Calculated properties

crystal; case; method; remark; standard free energy change ΔG° at 25 °C [kJ mol⁻¹]
the aqueous conversion of [In(C5HF6O2)(H2O)4]²⁺ (octahedral, singlet, ligand bound by 2 carbonyl O) to [In(C5HF6O2)(H2O)5]²⁺ (pentagonal bipyramidal, singlet, ligand bound by 2 carbonyl O); "balanced by liquid water; ligand, in any protonation state: hexafluoroacetylacetonate"; ωB97M-V/SMD//B3LYP-D4 with no outer waters; not checked against measurements; 11.4
aqueous conversion of [Cu(C5H7O2)(H2O)4]⁺ (octahedral, doublet, ligand bound by 2 carbonyl O) to [Cu(C5H7O2)(H2O)2]⁺ (square planar, doublet, ligand bound by 2 carbonyl O); "balanced by liquid water; ligand, in any protonation state: acetylacetonate"; r2SCAN-D4/SMD//B3LYP-D4 with no outer waters; not checked against measurements; 4.4
aqueous conversion of [Ni(C6H6O7)(H2O)3] (octahedral, triplet, ligand bound by 1 alcohol OH and 2 carboxyl O, protonated at carboxyl O and coordinated alcohol O) to [Ni(C6H6O7)(H2O)5] (octahedral, triplet, ligand bound by 1 carboxyl O, protonated at alcohol O and carboxyl O); "balanced by liquid water; ligand, in any protonation state: citrate"; ωB97M-V/SMD//B3LYP-D4 with no outer waters; not checked against measurements; 28.8
the aqueous conversion of [CoF3(H2O)2]⁻ (trigonal bipyramidal, quartet) to [CoF3(H2O)3]⁻ (octahedral, quartet); balanced by liquid water; r2SCAN-D4/SMD//B3LYP-D4 with no outer waters; not checked against measurements; 15.6
the aqueous conversion of [VO2(C2H4NO2)(H2O)] (distorted trigonal bipyramidal, singlet, ligand bound by 1 amine N and 1 carboxyl O) to [VO2(C2H5NO2)(OH)] (tetrahedral, singlet, ligand bound by 1 carboxyl O, protonated at amine N); "balanced by liquid water; ligand, in any protonation state: glycinate"; ωB97M-V/SMD//B3LYP-D4 with no outer waters; not checked against measurements; -2.2
aqueous conversion of [Pb(C2H4NO2)(H2O)3]⁺ (roughly square pyramidal, singlet, ligand bound by 1 amine N and 1 carboxyl O) to [Pb(C2H4NO2)(H2O)2]⁺ (seesaw, singlet, ligand bound by 1 amine N and 1 carboxyl O); "balanced by liquid water; ligand, in any protonation state: glycinate"; r2SCAN-D4/SMD//B3LYP-D4 with no outer waters; not checked against measurements; -4.9
the aqueous conversion of [Ba(C6H5O7)(H2O)5]⁻ (dodecahedral, singlet, ligand bound by 1 alcohol OH and 2 carboxyl O, protonated at coordinated alcohol O) to [Ba(C6H5O7)(H2O)7]⁻ (capped square antiprismatic, singlet, ligand bound by 2 carboxyl O, protonated at alcohol O); "balanced by liquid water; ligand, in any protonation state: citrate"; ωB97M-V/SMD//B3LYP-D4 with 12 explicit outer waters and a learned potential's vibrations; "not checked against measurements; unsure by about 10 kJ/mol"; 5.0
aqueous conversion of [Cu(C2H7NO)(OH)(H2O)2]⁺ (square pyramidal, doublet, ligand bound by 1 alcohol OH and 1 amine N, protonated at coordinated alcohol O) to [Cu(C2H6NO)(H2O)3]⁺ (square pyramidal, doublet, ligand bound by 1 alcohol O and 1 amine N); "balanced by liquid water; ligand, in any protonation state: ethanolamine"; LC-ωPBE-D3(BJ)/SMD//B3LYP-D4 with no outer waters; not checked against measurements; -2.3
aqueous conversion of [TiO(C2H4O2)(H2O)4]²⁺ (distorted octahedral, singlet, ligand bound by 1 carboxyl O, protonated at carboxyl O) to [TiO(C2H4O2)(H2O)5]²⁺ (pentagonal bipyramidal, singlet, ligand bound by 1 carboxyl O, protonated at carboxyl O); "balanced by liquid water; ligand, in any protonation state: acetate"; PBE0-D3(BJ)/SMD//B3LYP-D4 with no outer waters; not checked against measurements; 34.5
the aqueous conversion of [Hf(C6H5O7)(OH)3]²⁻ (distorted octahedral, singlet, ligand bound by 1 alcohol OH and 2 carboxyl O, protonated at coordinated alcohol O) to [Hf(C6H5O7)(OH)3]²⁻ (octahedral, singlet, ligand bound by 1 alcohol O and 2 carboxyl O, protonated at carboxyl O); ligand, in any protonation state: citrate; ωB97M-V/SMD//B3LYP-D4 with no outer waters; not checked against measurements; -1.3
the aqueous conversion of [Sn(C2H4O2)(OH)(H2O)2]⁺ (distorted seesaw, singlet, ligand bound by 1 carboxyl O, protonated at carboxyl O) to [Sn(C2H3O2)(H2O)2]⁺ (pyramidal, with the ion at the apex, singlet, ligand bound by 2 carboxyl O); "balanced by liquid water; ligand, in any protonation state: acetate"; PBE0-D3(BJ)/SMD//B3LYP-D4 with no outer waters; not checked against measurements; -7.9
aqueous conversion of [RuO3(OH)2]²⁻ (trigonal bipyramidal, triplet) to [RuO4]²⁻ (tetrahedral, triplet); water gained or lost referenced to the liquid; r2SCAN-D4/SMD//B3LYP-D4 with no outer waters; not checked against measurements; 16.2
aqueous conversion of [Zr(C2H4NO2)2(OH)2(H2O)] (capped octahedral, singlet, ligand bound by 2 amine N and 2 carboxyl O) to [Zr(C2H4NO2)(C2H5NO2)(OH)3(H2O)] (octahedral, singlet, ligand bound by 2 carboxyl O, protonated at amine N); "balanced by liquid water; ligand, in any protonation state: glycinate"; PBE0-D3(BJ)/SMD//B3LYP-D4 with no outer waters; not checked against measurements; 5.2
aqueous conversion of [Fe(C6H5O7)(H2O)3]⁻ (octahedral, quintet, ligand bound by 1 alcohol OH and 2 carboxyl O, protonated at coordinated alcohol O) to [Fe(C6H5O7)(H2O)2]⁻ (trigonal bipyramidal, quintet, ligand bound by 1 alcohol OH and 2 carboxyl O, protonated at coordinated alcohol O); "balanced by liquid water; ligand, in any protonation state: citrate"; LC-ωPBE-D3(BJ)/SMD//B3LYP-D4 with no outer waters; not checked against measurements; 9.2
aqueous conversion of [Zn(CH2N5)(OH)(H2O)2] (distorted tetrahedral, singlet, ligand bound by 1 ring N) to [Zn(CH2N5)(OH)(H2O)3] (trigonal bipyramidal, singlet, ligand bound by 1 ring N); "balanced by liquid water; ligand, in any protonation state: 5-aminotetrazolate"; PBE0-D3(BJ)/SMD//B3LYP-D4 with no outer waters; not checked against measurements; 6.2
aqueous conversion of [CuBr(H2O)4]⁺ (square pyramidal, doublet) to [CuBr(H2O)3]⁺ (square planar, doublet); water gained or lost referenced to the liquid; LC-ωPBE-D3(BJ)/SMD//B3LYP-D4 with no outer waters; not checked against measurements; 11.6
aqueous conversion of [Co(CH2N5)(H2O)5]⁺ (octahedral, quartet, ligand bound by 1 ring N) to [Co(CH2N5)(H2O)4]⁺ (trigonal bipyramidal, quartet, ligand bound by 1 ring N); "balanced by liquid water; ligand, in any protonation state: 5-aminotetrazolate"; r2SCAN-D4/SMD//B3LYP-D4 with no outer waters; not checked against measurements; 21.3
the aqueous conversion of [Fe(H2PO2)(H2O)5]²⁺ (octahedral, sextet, ligand bound by 1 O) to [Fe(H2PO2)(H2O)6]²⁺ (pentagonal bipyramidal, sextet, ligand bound by 1 O); "balanced by liquid water; ligand, in any protonation state: hypophosphite"; ωB97M-V/SMD//B3LYP-D4 with no outer waters; not checked against measurements; 36.3
aqueous conversion of [HfF5(H2O)2]⁻ (pentagonal bipyramidal, singlet) to [HfF5(H2O)]⁻ (octahedral, singlet); water gained or lost referenced to the liquid; LC-ωPBE-D3(BJ)/SMD//B3LYP-D4 with no outer waters; not checked against measurements; -26.2
aqueous conversion of [Hf(H3SiO4)(OH)3(H2O)2] (distorted octahedral, singlet, ligand bound by 1 O, protonated at O ×3) to [Hf(H3SiO4)(OH)3(H2O)3] (pentagonal bipyramidal, singlet, ligand bound by 1 O, protonated at O ×3); "balanced by liquid water; ligand, in any protonation state: silicate"; PBE0-D3(BJ)/SMD//B3LYP-D4 with no outer waters; not checked against measurements; 36.9
aqueous conversion of [MoO2(C2H2O4)(C2O4)(OH)]⁻ (octahedral, singlet, ligand bound by 3 carboxyl O, protonated at carboxyl O ×2) to [MoO2(C2HO4)(C2O4)]⁻ (octahedral, singlet, ligand bound by 4 carboxyl O, protonated at carboxyl O); "balanced by liquid water; ligand, in any protonation state: oxalate"; ωB97M-V/SMD//B3LYP-D4 with 12 explicit outer waters and a learned potential's vibrations; "not checked against measurements; unsure by about 10 kJ/mol"; 16.0
the aqueous conversion of [Y(HO2)2(H2O)5]⁺ (distorted tricapped trigonal prismatic, singlet, ligand bound by 2 O and 2 OH, protonated at coordinated O ×2) to [Y(HO2)2(H2O)4]⁺ (dodecahedral, singlet, ligand bound by 2 O and 2 OH, protonated at coordinated O ×2); "balanced by liquid water; ligand, in any protonation state: peroxide"; PBE0-D3(BJ)/SMD//B3LYP-D4 with no outer waters; not checked against measurements; -17.8
aqueous conversion of [Sn(HPO4)(OH)4(H2O)]²⁻ (octahedral, singlet, ligand bound by 1 phosphoryl O, protonated at phosphoryl O) to [Sn(H2PO4)(OH)5]²⁻ (octahedral, singlet, ligand bound by 1 phosphoryl O, protonated at phosphoryl O ×2); "balanced by liquid water; ligand, in any protonation state: phosphate"; LC-ωPBE-D3(BJ)/SMD//B3LYP-D4 with no outer waters; not checked against measurements; 0.9
the aqueous conversion of [Cu(C3H10N2)(H2O)3]²⁺ (square pyramidal, doublet, ligand bound by 2 amine N) to [Cu(C3H10N2)(H2O)4]²⁺ (octahedral, doublet, ligand bound by 2 amine N); "balanced by liquid water; ligand, in any protonation state: 1,3-diaminopropane"; r2SCAN-D4/SMD//B3LYP-D4 with no outer waters; "not checked against measurements; a structure keeps a stray imaginary mode"; 0.6